DFT results

Within PBEsol, the band of the symmetric C-H stretch of CH2 bonded to C and N (mixed with the symmetric C-H stretch of CH3 bonded to N; one mode per cell) at the reacting site before the step N-Hf(NH2)(NEtMe)2* + NH3 → N-Hf(NH2)2(NEtMe)* + HNEtMe (earlier: Hf(NEtMe)4 binds at N-H and loses NEtMe as HNEtMe, then NH3 replaces the grafted group's NEtMe with NH2, releasing HNEtMe) on β-Si3N4(0001) with NH2 and NH coverages of 6.0 and 6.0 nm⁻² (A_cell = 1.5 nm²) is found to have a mean bond distance of the stretching bonds of 1.118 Å.
The band of the antisymmetric C-H stretch of CH3 bonded to Si (6 modes per cell) at the reacting site after the step O-H* + SiMe3(NMe2) → O-SiMe3* + HNMe2 on hydroxylated α-Al2O3(1-102) with terminal and bridging OH densities of 4.1 and 4.1 nm⁻² (A_cell = 1.2 nm²) was studied in r2SCAN+rVV10 (remark: the product may have lower forms), where its mean bond distance of the stretching bonds equals 1.096 Å and its longitudinal interatomic force constant (Cartesian IFC) of the bond equals 29.7 eV/Å².
Within PBEsol, the band of the O-H stretch of OH bonded to Hf and Ti (one mode per cell) at the reacting site after the step Hf-O-H* + TiCl4 → Hf-O-TiCl3* + HCl (earlier: HfCl4 binds at O-H and loses Cl as HCl, then H2O replaces the grafted group's Cl with OH, releasing HCl (three times)) on (101)-oriented alpha-cristobalite SiO2 with 4.9 Q3 Si-OH surface sites per nm² (A_cell = 1.6 nm²) (remark: the product may have lower forms) is found to have a mean bond distance of the stretching bonds of 0.974 Å.
Within rev-vdW-DF2, the band of the symmetric Ru-C stretch of CH bonded to two C and Ru (mixed with the motion of the slab's own bonds; one mode per cell) at the reacting site after the step Si-H* + Ru(EtCp)(dmpd) → Si-Ru(EtCp)* + Hdmpd (dmpd = 2,4-dimethylpentadienyl) on 2×1-reconstructed (100) face of silicon with one hydrogen atom chemisorbed on every dimer atom (A_cell = 1.2 nm²) (remark: the product may have lower forms) is found to have a mean bond distance of the stretching bonds of 2.145 Å.
The band of the Si-H stretch of SiH2 bonded to two O (2 modes per cell) at the reacting site after the step O-SiH2(NHtBu)* + H2O → O-SiH2(OH)* + tBuNH2 (earlier: SiH2(NHtBu)2 binds at O-H and loses NHtBu as tBuNH2) on amorphous InGaZnO4 with 6.9 OH per nm² (1.2 nm² cell) was studied in rev-vdW-DF2 (remark: one small patch, and a learned potential made the glass; the product may have lower forms), where its mean bond distance of the stretching bonds equals 1.491 Å.
Within r2SCAN+rVV10, the band of the antisymmetric Mo-N stretch of N bonded to two C and two Mo (mixed with the skeletal bend at N bonded to two C and two Mo; one mode per cell) at the reacting site before the step NMe2* → NMe* + CH3* (earlier: NMe2 is adsorbed alone) on clean Mo(110) (A_cell = 1.1 nm²) is found to have a mean bond distance of the stretching bonds of 2.202 Å, a longitudinal interatomic force constant (Cartesian IFC) of the bond of 5.6 eV/Å² and a participation of the named motion in the band of 41 %.